1. RuO₂ (space group No. 136), F interstitial defect, P_F₂ = 1 bar, solid solution only, compounds not considered: r2SCAN meta-GGA (remark: not checked against measurements; run without spin, though r2SCAN would give the crystal moments) log₁₀ c_eq (dissolved F atoms per host atom, T = 100 °C) -28.0, log₁₀ c_eq (dissolved F atoms per host atom, T = 400 °C) -17.2, log₁₀ c_eq (dissolved F atoms per host atom, T = 800 °C) -12.1
2. Co (space group No. 194), bound vacancy–fluorine pair, FM, with equilibrium vacancies, at 1 bar F₂, compound formation neglected: PBEsol on rescaled RPBE geometries (remark: not checked against measurements) log₁₀ c_eq (dissolved F atoms per host atom, T = 100 °C) -15.9, log₁₀ c_eq (dissolved F atoms per host atom, T = 400 °C) -10.2, log₁₀ c_eq (dissolved F atoms per host atom, T = 800 °C) -7.5
3. WSi₂ (space group No. 139), F interstitial defect, P_F₂ = 1 bar, solid solution only, compounds not considered: PBEsol on rescaled r2SCAN geometries (remark: not checked against measurements) log₁₀ c_eq (dissolved F atoms per host atom, T = 100 °C) -44.0, log₁₀ c_eq (dissolved F atoms per host atom, T = 400 °C) -26.2, log₁₀ c_eq (dissolved F atoms per host atom, T = 800 °C) -17.8